Calculated properties

Formula, System, Theory, Remark, Mean effective coordination number of Nb, Mean bond length of Nb [Å], Mean Bader charge of Nb [e], Mean number of cations bound to N, Mean bond length of N [Å], Mean Bader charge of N [e]
"free-standing HfO2 slab (parent phase: monoclinic P21/c, orientation: (-111), cation layers: 6)", "bare, doped with 1 Nb for Hf and 1 N for O per 44 Å² cell, dopants in the second cation layer", r2SCAN+rVV10, not checked against measurements, 6.7, 2.067, 2.80, 4, 2.120, -1.59